* L21 TiMnRh2: r2SCAN reflectance trough wavelength 600 nm, reflectance at the local minimum of the reflection spectrum 51 %
* Cu5Te6 in C2/m: r2SCAN reflectance trough wavelength 430 nm, reflectance at the local minimum of the reflection spectrum 24 %